At the PBEsol on HSE06 geometries level, Cr_In in bixbyite indium oxide (charge +2, spin 1/2, on the In site with 6 O at a mean 2.19 Å, about C2 symmetry, nucleus: In with 6 O at 2.09 to 2.37 Å, 3.86 Å from the atom with the most spin, mean of 2 alike) shows a quadrupole coupling eQVzz/h of ¹¹⁵In of -180 MHz and a net spin on the atom (in its Voronoi cell) of 0.001 electrons.